Simulation summary

LDA run on Ru₇Sc₄Ge₆ [Im-3m], As(Ge), 1/12 substitution finished: density of states within about 0.4 eV of the Fermi level = 0.754 states/eV per atom
HLE16 run on HfSi₂C₃(100) surface [Imm2], 8.0-Å-thick slab finished: ionization energy = 5.18 eV
HSE06 run on MgCd2Hg2S5 [I-4m2], (100) surface, 4.1 Å film finished: calculated smallest direct gap = 2.691 eV
r²SCAN run on Ti₄N₂PSb [P-6m2], Sb(P)×, simulation box of 32 atoms finished: density of states within about 0.4 eV of the Fermi level = 0.483 states/eV per atom